Simulation summary

According to DD-PBE0, the N dopant at the O site of amorphous In-Ga-O with cation ratio In:Ga = 1:1 (EF − E_CBM = 0, vs. ½N2 and ½O2) (remark: a learned potential made the glass; not checked against measurements, and a related check on crystals missed) has a σ(E_f) over sites, q = +1 of 0.60 eV and a σ(E_f) over sites, q = -1 of 0.34 eV.